Calculated properties

We ran TM on TaCrAl6 in P4/mmm, #123 and found that its DOS near E_F (about ±0.2 eV) is 0.235 states/eV per atom, its DOS spin polarization near E_F is -17.38 % and its largest local magnetic moment (spin contribution) is 1.652 μB. When LaZnAl in P63mc (+3.38% shear strain between [11-20] and [1-100]) is calculated with HSE (remark: doubtful: the average over energy may be far from the value at the Fermi level itself, and can even change the other way), the DOS near E_F (about ±0.2 eV) is 0.112 states/eV per atom. When CaAuGa6 in P4/mmm (at 5 GPa) is calculated with vdW-DF3-opt2, the DOS near E_F (about ±0.2 eV) is 0.248 states/eV per atom. When MgYRh2Sn2 in P-3m1, #164 is calculated with r²SCAN, the DOS near E_F (about ±0.2 eV) is 0.438 states/eV per atom, the G_H is 44.13 GPa, the E_Hill is 115.0 GPa, the elastic constant C11 is 193.9 GPa, the elastic constant C12 is 82.77 GPa and the elastic constant C13 is 58.33 GPa. When BaSr2Hg4 in Immm is calculated with LAK, the DOS near E_F (about ±0.2 eV) is 0.764 states/eV per atom. When CePdIn2 in Cmcm is calculated with GGA-PBEsol (remark: doubtful: the average over energy may be far from the value at the Fermi level itself, and can even change the other way), the DOS near E_F (about ±0.2 eV) is 2.944 states/eV per atom. When MgMn2Rh3 in P4/mmm, #123 is calculated with vdW-DF2, the DOS near E_F (about ±0.2 eV) is 0.928 states/eV per atom, the DOS spin polarization near E_F is 66.21 % and the largest local magnetic moment (spin contribution) is 3.491 μB. When WV3C2N2 in P-6m2, #187 (on the lattice of CrV3C2N2) is calculated with GGA-PBEsol, the DOS near E_F (about ±0.2 eV) is 0.669 states/eV per atom. We ran rMS-RPBEl on ScZr2Rh4Zn in R-3m, #166 and found that its DOS near E_F (about ±0.2 eV) is 0.608 states/eV per atom. We ran WC on elemental tin in R-3m, #166 and found that its DOS near E_F (about ±0.2 eV) is 0.539 states/eV per atom and its ⟨v_F⟩ is 12.76 10⁵ m/s. When Zr2ZnN in Cmcm, #63 is calculated with rev-vdW-DF2, the DOS near E_F (about ±0.2 eV) is 0.499 states/eV per atom. We ran WC on TaRu in P4/mmm, #123 and found that its DOS near E_F (about ±0.2 eV) is 1.007 states/eV per atom and its ⟨v_F⟩ is 4.873 10⁵ m/s. We ran GW (G₀W₀@PBE) on CsCl-type RhIn (+1% biaxial strain in the (110) plane) and found that its DOS near E_F (about ±0.2 eV) is 0.591 states/eV per atom and its ⟨v_F⟩ is 3.785 10⁵ m/s. We ran BEEF-vdW on Mo5Ru in P4/mmm, #123 and found that its DOS near E_F (about ±0.2 eV) is 1.044 states/eV per atom. We ran HSE on YPd6Sb in P4/mmm, #123 and found that its DOS near E_F (about ±0.2 eV) is 0.336 states/eV per atom. When C40 niobium disilicide in P6222, #180 (+3% biaxial strain in the (10-10) plane) is calculated with r²SCAN, the DOS near E_F (about ±0.2 eV) is 0.386 states/eV per atom, the E(ε) − E(0) is 35.63 meV/atom and the average in-plane stress (tensile positive) is 12.42 GPa. When Fe3Ni7 in C2/m, #12 (+4.5% biaxial strain in the (001) plane, other dimensions held) is calculated with HSE, the DOS near E_F (about ±0.2 eV) is 0.211 states/eV per atom, the DOS spin polarization near E_F is 11.09 % and the largest local magnetic moment (spin contribution) is 3.553 μB. When FeRh2Zn in P4/mmm, #123 is calculated with WC, the DOS near E_F (about ±0.2 eV) is 0.444 states/eV per atom, the ⟨v_F⟩ is 4.002 10⁵ m/s, the DOS spin polarization near E_F is 34.99 %, the largest local magnetic moment (spin contribution) is 3.111 μB, the MAE per atom (> 0 for easy axis) is -0.003 meV/atom and the magnetocrystalline anisotropy constant K (K > 0 for an easy axis) is -0.031 MJ/m³. When LaNiSn2 in Cmcm, #63 (+1.6% biaxial strain in the (001) plane) is calculated with r²SCAN, the DOS near E_F (about ±0.2 eV) is 0.446 states/eV per atom, the E(ε) − E(0) is 5.083 meV/atom and the average in-plane stress (tensile positive) is 2.164 GPa. We ran rVV10 on SnBiAs2 in R3m, #160 and found that its DOS near E_F (about ±0.2 eV) is 0.541 states/eV per atom and its ⟨v_F⟩ is 5.874 10⁵ m/s. We ran GGA-PBEsol on FeCo3Pd3 in Cm, #8 and found that its DOS near E_F (about ±0.2 eV) is 0.934 states/eV per atom, its DOS spin polarization near E_F is -68.59 % and its largest local magnetic moment (spin contribution) is 2.867 μB. We ran PBEsol+SOC on ScPt2Zn in P4/mmm and found that its DOS near E_F (about ±0.2 eV) is 0.256 states/eV per atom. When ZrIrAs in P4/nmm is calculated with HISS, the DOS near E_F (about ±0.2 eV) is 0.237 states/eV per atom. When Co2Zn2CdSn in Amm2, #38 is calculated with r²SCAN, the DOS near E_F (about ±0.2 eV) is 0.491 states/eV per atom. When ordered ZrS1.5Se0.5 in Fmm2, #42 (at 4 GPa) is calculated with vdW-DF, the DOS near E_F (about ±0.2 eV) is 0.424 states/eV per atom. When A15 Ti3Ir is calculated with r2SCAN+SOC, the DOS near E_F (about ±0.2 eV) is 1.250 states/eV per atom. We ran rev-vdW-DF2 on ordered Ta0.25Nb0.75B in Pm-3m, #221 and found that its DOS near E_F (about ±0.2 eV) is 0.216 states/eV per atom. We ran GGA-PBEsol on Nb3V2W3 in Immm, #71 and found that its DOS near E_F (about ±0.2 eV) is 0.862 states/eV per atom, its G_H is 82.92 GPa, its E_Hill is 222.3 GPa, its ν_H is 0.340, its aggregate compressional wave velocity V_P is 5.268 km s⁻¹ and its polycrystalline shear wave velocity is 2.592 km s⁻¹. We ran HSEsol on Mn3Al2Si in Cmmm, #65 and found that its DOS near E_F (about ±0.2 eV) is 0.429 states/eV per atom, its DOS spin polarization near E_F is -48.51 % and its largest local magnetic moment (spin contribution) is 3.717 μB. We ran WC on Mo2Ga2C in P63/mmc, #194 (+0.8% uniaxial strain along [0001]) and found that its DOS near E_F (about ±0.2 eV) is 0.414 states/eV per atom. When α-ThSi2-type LaSi2 in I41/amd is calculated with r²SCAN, the DOS near E_F (about ±0.2 eV) is 0.439 states/eV per atom. We ran HISS on Ag6InSb in I4/mmm and found that its DOS near E_F (about ±0.2 eV) is 0.186 states/eV per atom.